When a neutral carbon vacancy (Vac_C) (next to 3 Hf and 3 Nb) in rhombohedral HfNb₂VC₄ [No. 160] (32 atoms per supercell, pure elements as reference) is calculated with DFT (PBE), the formation enthalpy is 0.88 eV. We ran DFT (r2SCAN) on a neutral Cd-on-Ga antisite in Cd2InGa3O8 [R-3m] (28-atom cell, from the pure elements) (remark: doubtful: it includes the strain energy of another functional's geometry) and found that its formation enthalpy is 3.66 eV. When a neutral aluminum vacancy (VAl) in orthorhombic ScAl₂N₃ [No. 71] (30 atoms per supercell, pure elements as reference) is calculated with DFT (r2SCAN), the formation enthalpy is 7.94 eV. We ran DFT (r2SCAN) on a neutral ruthenium-on-nickel antisite defect (RuNi) in tetragonal RuNiAl₃ [No. 107] (25 atoms per supercell, pure elements as reference) and found that its formation enthalpy is -0.41 eV. When a neutral nitrogen vacancy (VN) (next to 3 Ga and 1 In) in trigonal ordered In₀.₅Ga₀.₅N [No. 156] (36 atoms per supercell, pure elements as reference) is calculated with PET-OMat-S (machine-learned potential), the formation enthalpy is 1.97 eV. When a neutral tellurium vacancy (VTe) (site 1 of 8) in monoclinic ordered Hf₀.₅Ti₀.₅GeTe₄ [No. 8] (36 atoms per supercell, pure elements as reference) is calculated with r²SCAN+rVV10 (remark: doubtful: it includes the strain energy of another functional's geometry), the formation enthalpy is 2.28 eV. When a neutral Al vacancy (next to 8 Al, 2 Mo and 2 Ti) in TiMoAl6 [C2/m] (24-atom cell, from the pure elements) is calculated with PET-MAD-S 1.6 (machine-learned potential), the formation enthalpy is 1.74 eV. When a neutral aluminum vacancy (VAl) in orthorhombic ordered TiGa₀.₅Al₀.₅ [No. 65] (32 atoms per supercell, pure elements as reference) is calculated with DFT (PBE), the formation enthalpy is 2.47 eV. When a neutral gallium-on-selenium antisite defect (GaSe) in a sheet of ordered GaSe₀.₅S₀.₅ (32 atoms per supercell, pure elements as reference) is calculated with DFT (LDA) (remark: doubtful: it includes the strain energy of another functional's geometry), the formation enthalpy is 3.12 eV. We ran DFT (LDA) on a neutral P-on-Sb antisite in Ga3PAsSb [Imm2] (30-atom cell, from the pure elements) (remark: doubtful: it includes the strain energy of another functional's geometry) and found that its formation enthalpy is -0.58 eV. We ran rSCAN on a neutral selenium-on-molybdenum antisite defect (SeMo) (next to 3 Se and 3 Te) in trigonal ordered MoSe₀.₅Te₁.₅ [No. 156] (24 atoms per supercell, pure elements as reference) (remark: doubtful: it includes the strain energy of another functional's geometry) and found that its formation enthalpy is 4.70 eV. When a neutral zinc vacancy (VZn) in orthorhombic ZnInAlO₄ [No. 74] (28 atoms per supercell, pure elements as reference) is calculated with DFT (PBEsol), the formation enthalpy is 6.07 eV. We ran PET-OMat-S (machine-learned potential) on a neutral magnesium interstitial (Mgᵢ) in antifluorite magnesium stannide [No. 225] (24-site supercell, μ_Sn at the Sn-rich limit) and found that its formation enthalpy is 0.88 eV. When a neutral silicon vacancy (VSi) (next to 2 Ni, 2 Ru and 6 Si) in orthorhombic RuNi₃Si₈ [No. 65] (24 atoms per supercell, pure elements as reference) is calculated with DFT (r2SCAN) (remark: doubtful: it includes the strain energy of another functional's geometry), the formation enthalpy is 1.26 eV. When a neutral copper-on-aluminum antisite defect (CuAl) in tetragonal CuCoAl₂ [No. 123] (32 atoms per supercell, pure elements as reference) is calculated with PET-OMat-S (machine-learned potential), the formation enthalpy is 0.83 eV. We ran PET-OMat-S (machine-learned potential) on a neutral tantalum vacancy (VTa) (site 1 of 2) in orthorhombic ordered Ta₀.₇₅Nb₀.₂₅C [No. 65] (32 atoms per supercell, pure elements as reference) and found that its formation enthalpy is 3.73 eV. When a neutral sodium vacancy (VNa) in monoclinic Na₂LiN₃O₆ [No. 8] (24 atoms per supercell, pure elements as reference) is calculated with DFT (PBEsol), the formation enthalpy is 3.70 eV. When a neutral C vacancy (next to 1 Hf and 3 Si) in HfSiC2 [P3m1] (32-atom cell, from the pure elements) is calculated with SCAN (remark: doubtful: it includes the strain energy of another functional's geometry), the formation enthalpy is 2.38 eV. We ran PBE+D3(BJ) on neutral lithium at an interstitial site (Liᵢ) in monoclinic TaTi₂SnSe₈ [No. 10] (24 atoms per supercell, pure elements as reference) and found that its formation enthalpy is -1.86 eV. When a neutral Ge vacancy in rutile GeO2 [P42/mnm] (24-atom cell, Ge-rich) is calculated with DFT (LDA) (remark: doubtful: it includes the strain energy of another functional's geometry), the formation enthalpy is 12.36 eV. When a neutral H interstitial in MgO [Pm-3n] (24-atom cell, Mg-rich) is calculated with MACE-MPA-0 (machine-learned potential), the formation enthalpy is 1.00 eV. We ran DFT (r2SCAN) on a neutral N vacancy (site 2 of 2) in delta-MoN [P63mc] (32-atom cell, N-rich) and found that its formation enthalpy is 2.28 eV. When a neutral germanium-on-bismuth antisite defect (GeBi) (site 1 of 2) in a sheet of GeBi₂Te₄ (28 atoms per supercell, pure elements as reference) is calculated with DFT (PBEsol), the formation enthalpy is 0.35 eV. When a neutral selenium vacancy (VSe) (site 4 of 4) in triclinic MnSb₂Se₄ [No. 2] (28 atoms per supercell, pure elements as reference) is calculated with PET-OMat-S (machine-learned potential) (remark: not the ground state; doubtful: it includes the strain energy of another functional's geometry), the formation enthalpy is 1.61 eV. When a neutral Si vacancy in beta-Si3N4 [P63/m] (42-atom cell, Si-rich) is calculated with DFT (r2SCAN), the formation enthalpy is 12.16 eV. We ran PBE+D3(BJ) on a neutral selenium vacancy (VSe) (site 2 of 3) in trigonal ordered TiS₀.₅Se₁.₅ [No. 156] (24 atoms per supercell, pure elements as reference) and found that its formation enthalpy is 2.96 eV. We ran DFT (PBE) on a neutral N vacancy (site 5 of 8) in Si5GeN8 [Pm] (28-atom cell, from the pure elements) and found that its formation enthalpy is 5.24 eV. We ran r²SCAN+SOC on neutral nitrogen at an interstitial site (Nᵢ) in trigonal Ta₂NbC₃ [No. 164] (24 atoms per supercell, pure elements as reference) (remark: doubtful: it includes the strain energy of another functional's geometry) and found that its formation enthalpy is 3.99 eV. When a neutral phosphorus-on-arsenic antisite defect (PAs) in tetragonal ordered AlP₀.₅As₀.₅ [No. 115] (32 atoms per supercell, pure elements as reference) is calculated with DFT (PBE), the formation enthalpy is -0.30 eV. When a neutral zinc-on-magnesium antisite defect (ZnMg) in cubic ordered Mg₀.₇₅Zn₀.₂₅O [No. 221] (32 atoms per supercell, pure elements as reference) is calculated with DFT (PBEsol), the formation enthalpy is 2.82 eV. When neutral hydrogen at an interstitial site (Hᵢ) in orthorhombic Ta₂O₅ (tantalum pentoxide) [No. 55] (28-site supercell, μ_O at the O-rich limit) is calculated with DFT (r2SCAN), the formation enthalpy is 1.27 eV. When a neutral silicon vacancy (VSi) (next to 6 Co, 1 Ni and 6 Si) in rhombohedral Co₃NiSi₄ [No. 146] (32 atoms per supercell, pure elements as reference) is calculated with DFT (PBE), the formation enthalpy is 1.31 eV.